| Compound | Symmetry | Method | Result |
|---|---|---|---|
| La2Pt4InGa3 | P-4m2 | r2SCAN | interband ε2 (3 eV) 9.2; interband ε2 (5 eV) 7.8 |
| UTeI | Pmmn | r2SCAN+rVV10 | band centre from the valence band top (filled shells, Te 5p) -2.81 eV; electrons per atom (filled shells, I 5p) 5.2; band centre from the valence band top (filled shells, I 5p) -3.38 eV |